Formula & Space group & Case & Method & Remark & Formation energy relative to that of Zn's most stable site (extreme Al-rich limit, where a native defect costs no energy) [eV] & Formation energy relative to that of Zn's most stable site (extreme Sc-rich limit, where a native defect costs no energy) [eV] & Formation energy relative to that of Zn's most stable site (chemical potentials midway between their two extremes) [eV] \\
\hline
Al3Sc & Pm-3m & Zn on Al's site & r2SCAN & not checked against measurements & 0.00 & 0.00 & 0.00 \\